Computed values

Compound	Symmetry	Functional	Volume [Å³/atom]
InSiTe3	C2/m	r²SCAN+D3(BJ)	31.6
InV5B2	Immm	DFT-HSE06	12.7
Sr4Ba2Te5S	P-1	DFT-r2SCAN	38.1
Cu3Pt2Co2	C2/m	DFT-PBEsol	12.4